{"formula": "Al1 C1 Lu1 O1", "sg": "P6_3mc", "xc": "r²SCAN", "magnetic moment [μ_B/atom]": 0.0}
{"formula": "Mo1 Pt2 Re1", "sg": "Pmm2", "xc": "r²SCAN", "magnetic moment [μ_B/atom]": 0.0}
{"formula": "Br6 Ca2 F1 Rb3", "sg": "I4/mmm", "xc": "r²SCAN+rVV10", "magnetic moment [μ_B/atom]": 0.0}
{"formula": "Cr1 N2 Na1", "sg": "I-42d", "xc": "r²SCAN+rVV10", "magnetic moment [μ_B/atom]": 0.2}
{"formula": "Be1 K2 P2 Zn1", "sg": "P-6m2", "xc": "r²SCAN+rVV10", "magnetic moment [μ_B/atom]": 0.0}
{"formula": "Al1 I2 Pd5", "sg": "I4/mmm", "xc": "GGA-PBE", "magnetic moment [μ_B/atom]": 0.0}
{"formula": "Rb2CuF5", "sg": "P4/mmm", "xc": "HSE", "magnetic moment [μ_B/atom]": 0.0}
{"formula": "Be4 Fe1 Si1", "sg": "F-43m", "xc": "GGA-PBE", "magnetic moment [μ_B/atom]": 0.0}
{"formula": "Cl3 Hg1 Rb1", "sg": "R-3c", "xc": "r²SCAN", "magnetic moment [μ_B/atom]": 0.0}
{"formula": "Fe2 Ni3 Th1", "sg": "P6/mmm", "xc": "r²SCAN", "magnetic moment [μ_B/atom]": 1.1}
{"formula": "F6 Ga1 Li1 Rb2", "sg": "R-3m", "xc": "GGA-PBE", "magnetic moment [μ_B/atom]": 0.0}
{"formula": "Bi2 La1 Li3", "sg": "P-3m1", "xc": "r²SCAN+rVV10", "magnetic moment [μ_B/atom]": 0.0}
{"formula": "Sr3Mn2P2F4", "sg": "I4/mmm", "xc": "r²SCAN", "magnetic moment [μ_B/atom]": 0.0}
{"formula": "Sr2FeVO6", "sg": "Cmmm", "xc": "r²SCAN+U", "magnetic moment [μ_B/atom]": 0.0}
{"formula": "LiSr2Mg2N3", "sg": "R-3m", "xc": "r²SCAN+rVV10", "magnetic moment [μ_B/atom]": 0.0}
{"formula": "Pt3TeBr4Cl2", "sg": "Pm", "xc": "rev-vdW-DF2", "magnetic moment [μ_B/atom]": 0.0}
{"formula": "Cl4 K2 Pd1", "sg": "I4/mmm", "xc": "r²SCAN+rVV10", "magnetic moment [μ_B/atom]": 0.0}
{"formula": "LiSrGaN2", "sg": "P3m1", "xc": "r²SCAN", "magnetic moment [μ_B/atom]": 0.0}
{"formula": "F1 O2 V1", "sg": "P3_2", "xc": "r²SCAN+U", "magnetic moment [μ_B/atom]": 0.0}
{"formula": "K2 O4 S1", "sg": "C2/m", "xc": "GGA-PBE", "magnetic moment [μ_B/atom]": 0.0}
{"formula": "Mo1 Ni3", "sg": "Pmmn", "xc": "GGA-PBE", "magnetic moment [μ_B/atom]": 0.0}
{"formula": "La1 Ru1 Sn1", "sg": "Pnma", "xc": "r²SCAN", "magnetic moment [μ_B/atom]": 0.0}
{"formula": "Ag1 Na2 Nb1 O2", "sg": "P-6m2", "xc": "r²SCAN", "magnetic moment [μ_B/atom]": 0.0}
{"formula": "YbCuP", "sg": "P-62m", "xc": "r²SCAN", "magnetic moment [μ_B/atom]": 0.0}
{"formula": "Ca1 Cu3 Na2 O6", "sg": "C2/m", "xc": "r²SCAN", "magnetic moment [μ_B/atom]": 0.1}
{"formula": "orthorhombic CrVO4", "sg": "Cmcm", "xc": "GGA-PBE", "magnetic moment [μ_B/atom]": 0.0}
{"formula": "Eu1 Ga2 Ir2", "sg": "I4/mmm", "xc": "r²SCAN", "magnetic moment [μ_B/atom]": 1.4}
{"formula": "F5 Fe1 Hg1", "sg": "Immm", "xc": "r²SCAN+U", "magnetic moment [μ_B/atom]": 0.0}
{"formula": "ZnNi2O4", "sg": "I41/a", "xc": "r²SCAN+U", "magnetic moment [μ_B/atom]": 0.3}
{"formula": "Au3 Br1 I1", "sg": "Cmcm", "xc": "r²SCAN", "magnetic moment [μ_B/atom]": 0.0}
{"formula": "Ga3 Ti4", "sg": "P6/mmm", "xc": "r²SCAN", "magnetic moment [μ_B/atom]": 0.0}
{"formula": "N5 Nb1 Sr5", "sg": "Pbcm", "xc": "HSE", "magnetic moment [μ_B/atom]": 0.0}